DFT results

Within WC, MgCo2 (space group Fd-3m) (tetrahedral spin order) is found to have a density of states within about 0.2 eV of the Fermi level of 1.484 states/eV per atom, a largest spin moment on one atom of 0.654 μB and an energy relative to the parallel start of 87.44 meV per Co atom. Within r2SCAN meta-GGA, SnGeSi4C4 (space group Cm) (biaxial ε∥ = -3.6%, (010) plane) is found to have a density of states within about 0.2 eV of the Fermi level of 0.048 states/eV per atom, an energy relative to the unstrained cell of 41.90 meV/atom and a mean in-plane stress, positive in tension of -15.21 GPa.